Relaxed structures from a DFT study of interstitial O near the interface of SiO2 on the polar faces of Al0.25Ga0.75N

They can include metastable forms and reference structures, such as a clean host or a free molecule. Learned potentials proposed many of the starting structures, and made any amorphous part.

A periodic cell (Al40Ga118H12N150O147Si66, charge +1, net moment 1 μB), relaxed in HSE06:
533
Lattice="11.0371 11.4701 0 -11.9201 11.4701 0 0.8757 -0.6175 24.9292" pbc="T T T"
N -2.981 7.175 0.49
N -9.164 8.834 0.451
N 2.298 8.826 0.48
N -3.409 18.633 0.503
N 5.431 8.002 0.605
N -6.845 11.064 0.595
N -2.07 4.154 0.679
N 3.308 5.736 0.715
N 0.155 6.439 0.701
N -6.048 7.928 0.694
N -2.5 15.62 0.695
N 5.802 16.348 0.742
N -5.665 16.37 0.745
N 2.867 17.179 0.724
N -0.264 17.91 0.716
N 7.808 10.339 0.827
N 4.603 11.031 0.781
N 6.792 13.373 0.84
N -1.09 1.134 0.929
N 1.048 3.398 0.852
N -0.722 9.56 0.852
N -3.688 10.322 0.854
N -10.023 11.886 0.875
N 1.454 11.883 0.862
N -1.541 12.598 0.93
N -4.688 13.378 0.873
N 0.607 14.857 0.855
N -1.148 21.026 0.854
N 3.696 14.127 0.951
N -7.775 14.169 0.951
Ga -3.445 5.404 1.248
Ga -1.188 7.708 1.238
Ga -7.373 9.3 1.221
Ga -1.606 19.175 1.246
Ga -0.321 4.693 1.34
Al 5.041 6.187 1.346
Ga 1.9 7.009 1.281
Ga -4.254 8.513 1.311
Ga 7.237 8.515 1.289
Ga 4.026 9.147 1.331
Al -10.407 10.063 1.286
Al 1.047 10.058 1.287
Ga -8.161 12.321 1.32
Ga -0.751 16.166 1.349
Ga -3.873 16.866 1.265
Ga 1.494 18.503 1.273
Ga -2.449 2.397 1.4
Ga 2.804 3.979 1.421
Al -1.989 10.852 1.444
Al 9.52 10.857 1.441
Ga -5.12 11.557 1.356
Ga 6.437 11.577 1.365
Ga -2.9 13.858 1.411
Ga 2.356 15.447 1.426
Al 4.59 17.64 1.378
Al 0.611 1.658 1.462
Ga 3.189 12.376 1.475
Al 0.146 13.124 1.457
Ga -6.003 14.645 1.5
Ga 5.472 14.634 1.498
N -3.439 5.447 3.236
N -1.201 7.718 3.214
N 7.163 8.487 3.239
N -7.364 9.228 3.221
N 1.109 9.984 3.207
N -3.875 16.92 3.246
N -1.637 19.191 3.218
N 0.67 21.454 3.202
N 0.634 1.646 3.322
N -0.306 4.688 3.282
N 5.018 6.233 3.253
N 1.971 7.012 3.26
N -4.313 8.484 3.258
N 4.109 9.206 3.27
N -2.028 10.795 3.314
N 9.449 10.794 3.307
N -5.139 11.561 3.304
N 6.332 11.555 3.293
N -8.185 12.329 3.288
N 0.195 13.109 3.321
N 8.533 13.871 3.34
N -0.74 16.159 3.291
N 4.573 17.686 3.277
N 1.54 18.483 3.257
N 2.817 4.005 3.354
N 3.279 12.325 3.367
N -2.938 13.876 3.352
N -6.003 14.681 3.41
N 5.471 14.67 3.407
N 2.378 15.464 3.359
Ga 1.039 3.44 3.944
Ga -2.083 4.208 3.924
Al 3.272 5.753 3.905
Ga 0.161 6.476 3.883
Ga -2.963 7.22 3.895
Al -6.049 7.989 3.866
Al 5.446 7.975 3.891
Al 2.368 8.749 3.914
Ga -0.699 9.496 3.868
Ga -3.815 10.275 3.918
Ga 7.672 10.269 3.921
Ga -6.898 11.022 3.92
Ga -9.96 11.8 3.877
Ga 1.483 11.787 3.924
Ga -1.593 12.594 3.933
Ga 9.891 12.596 3.928
Ga -7.79 14.129 3.946
Ga -2.519 15.679 3.93
Al -5.592 16.448 3.916
Al 5.886 16.446 3.92
Al 2.829 17.222 3.911
Ga -0.266 17.951 3.88
Ga -3.396 18.692 3.893
Al 1.952 20.23 3.885
Ga -1.126 20.971 3.865
Ga 4.587 11.012 3.951
Ga -4.704 13.345 3.969
Ga 6.775 13.346 3.976
Ga 3.691 14.148 3.984
Ga 0.596 14.905 3.951
N 3.241 5.76 5.806
N -2.952 7.245 5.845
N -6.058 8.025 5.775
N 5.425 8.025 5.787
N 2.404 8.738 5.825
N -0.7 9.511 5.812
N -9.977 11.812 5.819
N 1.495 11.807 5.849
N -5.591 16.448 5.809
N 5.889 16.44 5.813
N 2.796 17.225 5.81
N -0.25 17.923 5.85
N -3.392 18.721 5.843
N 1.968 20.21 5.809
N -1.14 20.984 5.809
N 1.001 3.446 5.872
N -2.034 4.212 5.867
N 0.189 6.45 5.85
N -3.851 10.309 5.872
N 7.627 10.31 5.869
N -6.875 11.009 5.882
N 4.605 11.005 5.895
N -1.595 12.583 5.865
N 9.882 12.583 5.859
N -4.724 13.311 5.901
N 6.753 13.306 5.902
N -7.801 14.122 5.882
N 3.678 14.122 5.906
N 0.56 14.913 5.878
N -2.474 15.686 5.872
Al 1.931 6.976 6.427
Al -7.33 9.255 6.448
Ga 9.439 10.782 6.448
Al 1.492 18.455 6.421
Ga 0.623 1.623 6.469
Ga 2.786 3.96 6.453
Al -0.292 4.694 6.453
Ga -3.395 5.464 6.516
Ga 5.017 6.244 6.508
Ga -1.174 7.742 6.463
Ga -4.3 8.508 6.495
Ga 7.185 8.508 6.505
Al 4.147 9.248 6.463
Ga 1.052 10.027 6.475
Ga -2.044 10.781 6.45
Al -5.15 11.558 6.482
Al 6.332 11.556 6.495
Ga -8.216 12.313 6.476
Ga 3.259 12.311 6.493
Ga 0.173 13.096 6.486
Ga -2.935 13.868 6.457
Ga 8.546 13.867 6.458
Ga -6.019 14.66 6.485
Ga 5.464 14.66 6.499
Ga 2.34 15.435 6.466
Al -0.732 16.168 6.454
Ga -3.837 16.936 6.514
Ga 4.575 17.719 6.5
Ga -1.611 19.215 6.459
Ga 0.621 21.504 6.453
N -0.294 4.666 8.334
N 1.933 6.958 8.325
N -0.733 16.138 8.335
N 1.492 18.433 8.322
N 0.652 1.578 8.409
N 2.812 3.92 8.385
N -1.198 7.771 8.406
N -7.296 9.232 8.359
N 4.182 9.231 8.369
N -10.409 10.095 8.416
N 1.068 10.092 8.429
N -2.035 10.766 8.383
N 9.441 10.767 8.381
N -5.156 11.578 8.376
N 6.322 11.577 8.384
N -8.245 12.356 8.428
N 3.234 12.353 8.439
N 0.211 13.048 8.422
N -2.939 13.855 8.373
N 8.538 13.854 8.373
N -6.052 14.7 8.436
N 5.429 14.698 8.445
N 2.37 15.391 8.394
N -1.64 19.242 8.403
N -3.44 5.443 8.465
N -6.414 6.246 8.49
N 5.064 6.246 8.494
N -4.341 8.482 8.457
N 7.138 8.483 8.463
N -3.882 16.916 8.464
Ga 0.119 6.46 8.938
Ga 2.384 8.757 8.918
Al -7.801 14.147 8.934
Al 3.677 14.148 8.941
Ga -0.32 17.934 8.936
Ga 1.945 20.233 8.912
Ga 1.034 3.389 9.034
Ga -2.06 4.165 9.016
Ga 3.28 5.682 9.031
Ga -3.817 10.283 8.998
Ga 7.663 10.283 9.007
Ga -6.914 11.042 9.019
Ga 4.564 11.04 9.032
Al -9.961 11.84 9.042
Ga -1.61 12.571 8.974
Ga 9.871 12.571 8.969
Ga -4.71 13.38 9.018
Ga 6.771 13.379 9.026
Ga 0.592 14.862 9.04
Ga -2.502 15.636 9.014
Ga 2.839 17.158 9.029
Ga -2.963 7.24 9.103
Al -6.052 8.009 9.146
Ga -0.7 9.536 9.083
Al 1.516 11.838 9.054
Al -5.597 16.422 9.135
Al 5.882 16.424 9.136
Ga -3.402 18.71 9.105
Ga -1.138 21.008 9.074
Al 5.427 8.006 9.154
N 2.361 8.684 10.848
N -7.833 14.196 10.769
N 3.645 14.196 10.774
N 1.92 20.16 10.846
N -2.045 4.104 10.924
N 0.156 6.485 10.86
N -3.782 10.291 10.913
N 7.696 10.292 10.922
N -1.62 12.585 10.873
N 9.857 12.586 10.869
N -2.486 15.576 10.922
N -0.284 17.958 10.858
N 0.991 3.306 10.977
N 3.204 5.721 11.01
N -2.943 7.241 11.041
N -6.946 11.023 11.005
N 4.531 11.021 11.017
N -9.928 11.858 10.992
N 1.552 11.856 11
N -4.666 13.385 10.965
N 6.813 13.384 10.971
N 0.55 14.779 10.98
N 2.763 17.196 11.008
N -3.384 18.714 11.043
N -6.134 8.08 11.134
N 5.344 8.077 11.141
N -0.649 9.579 11.078
N -5.606 16.402 11.094
N 5.873 16.403 11.094
N -1.09 21.05 11.071
Al 1.876 6.951 11.171
Al 1.436 18.425 11.169
Ga -0.282 4.67 11.52
Ga -2.045 10.831 11.543
Ga 9.436 10.832 11.539
Ga -5.125 11.582 11.511
Ga 6.353 11.583 11.522
Ga -8.118 12.47 11.487
Ga 3.36 12.472 11.497
Al -2.898 13.839 11.544
Al 8.582 13.838 11.547
Ga -0.723 16.143 11.518
Al 0.546 1.535 11.552
Ga 2.748 3.889 11.642
Al -7.534 9.336 11.648
Al 3.941 9.33 11.65
Ga 1.179 10.047 11.578
Ga -10.3 10.052 11.564
Al 0.107 13.008 11.553
Ga -6.1 14.551 11.571
Ga 5.378 14.553 11.572
Ga 2.307 15.364 11.643
Ga -3.318 5.406 11.659
Ga -1.146 7.736 11.736
Ga -4.259 8.543 11.677
Ga 7.219 8.542 11.686
Ga -3.76 16.876 11.658
Ga -1.586 19.208 11.734
Ga 4.971 6.215 11.798
Ga 4.531 17.69 11.793
O -6.852 13.463 13.026
O 4.623 13.462 13.025
O -8.79 9.733 13.103
O 2.654 9.719 13.101
O 0.224 0.927 13.16
H 2.802 3.781 13.165
O -0.21 12.414 13.166
O -2.606 13.605 13.233
O 8.875 13.599 13.235
H 2.363 15.258 13.165
O -0.105 5.144 13.255
H -0.938 7.845 13.255
O -4.987 11.402 13.28
O 6.489 11.407 13.291
O -0.548 16.614 13.254
H -1.378 19.324 13.253
O -2.791 5.248 13.375
O -3.956 8.921 13.444
O -3.235 16.723 13.373
O 7.51 8.922 13.454
O 4.964 6.059 13.625
O 4.527 17.533 13.619
O -2.4 11.042 13.712
O 9.068 11.038 13.736
Si 9.851 12.544 13.947
Si -1.626 12.552 13.942
Si -3.985 10.413 14.027
Si 7.482 10.412 14.043
Si -1.405 5.233 14.187
Si -1.848 16.702 14.184
Si -6.725 13.743 14.637
Si 4.747 13.749 14.636
O 2.815 19.168 14.647
O 3.259 7.697 14.655
Si -8.473 9.28 14.682
Si 2.98 9.274 14.681
O -5.553 14.884 14.779
O 5.919 14.889 14.774
O -7.084 10.04 14.919
O 4.359 10.06 14.893
Si 4.126 6.355 14.968
Si 3.685 17.828 14.959
O -8.2 14.18 15.14
O 3.272 14.183 15.136
O -1.321 3.998 15.22
O 2.989 5.221 15.236
O -1.402 6.544 15.175
O -1.771 15.466 15.215
O 2.545 16.695 15.22
O -1.839 18.012 15.172
O -0.848 1.454 15.477
O -4.557 10.484 15.549
O -6.319 12.485 15.55
O -1.297 12.924 15.476
O 6.886 10.473 15.561
O 5.155 12.493 15.551
O 1.149 3.229 15.689
O 0.701 14.702 15.672
Si 2.682 3.742 15.819
O 1.859 9.549 15.814
O -9.59 9.567 15.817
Si 5.34 10.923 15.841
Si 2.231 15.219 15.804
O -3.743 5.581 15.894
Si -6.103 10.92 15.851
O -4.18 17.048 15.897
Si -0.416 2.945 16.005
Si -0.861 14.416 15.999
Si -4.809 15.534 16.072
Si 6.663 15.54 16.068
O -6.447 6.566 16.328
O 5.032 6.564 16.338
Si -2.548 6.656 16.289
Si -2.985 18.123 16.285
O -2.858 8.251 16.528
O 8.63 8.252 16.517
O -0.999 21.103 16.627
O -0.58 9.645 16.653
O -3.792 14.471 16.738
O 7.682 14.476 16.732
Si 0.947 9.393 17.16
O -5.999 15.729 17.157
O 5.473 15.732 17.154
Si 0.525 20.869 17.154
Si 9.478 9.376 17.331
O -6.58 10.58 17.349
O 4.815 10.586 17.326
O 2.971 3.783 17.386
Si -2.027 9.38 17.356
O 2.514 15.268 17.372
O -0.87 3.039 17.569
O -2.89 10.727 17.639
O 8.635 10.738 17.602
O -1.305 14.515 17.566
Si 5.576 5.753 17.668
O -2.034 6.164 17.744
Si 5.13 17.228 17.662
O -2.47 17.639 17.742
O 1.07 7.942 17.92
O 0.643 19.417 17.908
Si -2.425 2.957 18.066
Si -2.857 14.424 18.07
O -10.08 10.547 18.234
O 1.411 10.542 18.228
O -4.579 6.266 18.496
O 6.905 6.267 18.497
Si 3.115 4.602 18.745
O 4.376 5.625 18.733
Si 2.661 16.087 18.73
O 3.922 17.107 18.718
O -2.045 20.377 18.836
Si -3.07 5.763 18.922
O -1.618 8.902 18.852
Si -6.557 11.022 18.901
Si 4.899 11.015 18.881
Si 8.018 11.494 18.912
O -3.045 13.048 18.872
O 8.412 13.045 18.861
Si -3.504 17.233 18.919
O 1.812 5.536 18.964
Si -3.462 11.502 18.964
O 1.356 17.014 18.962
O -2.912 4.151 19.063
O 6.447 11.35 19.09
O -7.449 12.366 19.106
O 4.042 12.37 19.137
O -3.346 15.623 19.062
O -5.034 11.408 19.185
Si 1.364 7.056 19.271
Si 0.935 18.542 19.266
O 3.36 3.423 19.81
O -7.052 9.746 19.79
O 4.427 9.716 19.765
Si -10.261 11.088 19.763
Si 1.22 11.099 19.75
O 2.911 14.907 19.789
O 2.092 1.157 19.988
O 2.585 7.791 20.036
O 1.644 12.642 19.964
O 2.173 19.263 20.01
Si -8.35 13.318 20.076
Si 3.118 13.338 20.074
Si -1.542 9.834 20.183
Si 9.93 9.835 20.167
O 8.611 10.757 20.243
O -0.306 10.863 20.182
O 11.158 10.871 20.186
O -2.589 6.478 20.286
O 0.08 6.879 20.264
O -2.834 10.777 20.272
O -3.021 17.948 20.282
O -0.351 18.395 20.264
Si -8.223 9.098 20.709
Si 3.242 9.102 20.695
O -9.376 10.226 20.801
O 2.123 10.258 20.794
Si -1.31 7.117 21.045
Si -1.748 18.595 21.042
O -1.449 8.708 21.319
O -1.936 20.187 21.315
O -7.58 13.362 21.494
O 3.852 13.423 21.511
O 5.409 11.373 21.749
O -6.1 11.238 22.099
O -7.838 8.661 22.233
O 3.66 8.717 22.231
Si 4.82 12.657 22.526
O -1.382 6.462 22.561
Si -6.664 12.646 22.589
O -1.809 17.93 22.552
O 6.293 8.463 22.74
Ga 6.332 10.224 22.686
O 5.394 4.282 23.215
O 1.618 7.3 23.248
O -5.33 8.64 23.18
O 4.924 15.65 23.238
O 0.01 4.277 23.283
O 2.78 4.713 23.347
O 6.011 13.39 23.34
O -0.42 15.76 23.302
O 1.129 18.787 23.263
O -1.255 1.903 23.39
O -2.69 4.076 23.377
O -4.067 6.256 23.406
O -1.681 13.393 23.387
O -5.492 13.457 23.366
O -3.105 15.591 23.405
O 2.334 16.171 23.354
O -4.498 17.679 23.421
O 1.577 0.88 23.513
O 4.667 6.676 23.548
Ga -5.445 10.381 23.532
O 7.827 10.82 23.452
O 1.145 12.335 23.523
O 4.255 18.075 23.547
O -2.743 8.337 23.58
O 8.744 8.286 23.618
Si 2.744 8.379 23.554
O -1.128 10.347 23.636
O 10.395 10.327 23.642
O -3.702 10.914 23.591
O 3.743 12.049 23.645
Si 2.276 19.851 23.555
Ga 1.208 5.566 23.674
Si -2.516 6.755 23.681
Si 6.184 7.245 23.732
O 2.014 9.84 23.712
O -9.445 9.866 23.69
O -7.769 12.128 23.738
Ga -4.881 15.217 23.719
Ga 6.589 15.176 23.715
Ga 0.778 17.045 23.689
Si -2.938 18.16 23.688
Si -1.257 3.454 23.791
Si 4.221 5.118 23.843
Si -5.315 7.236 23.847
Si -1.681 14.933 23.809
Ga -0.162 0.587 23.88
Ga -0.611 12.057 23.877
Si 3.783 16.543 23.85
Si 8.933 9.816 23.998
Si -2.602 9.861 24.015
Si -9.174 11.417 24.047
Si 2.322 11.395 24.02
O 5.2 10.219 24.434
H 7.618 12.739 24.746
H 1.95 2.756 24.758
H 0.1 9.045 24.763
H -3.847 12.727 24.779
H 1.506 14.225 24.761
H -0.316 20.504 24.763
H 4.651 13.491 24.865
H -6.8 13.581 24.868
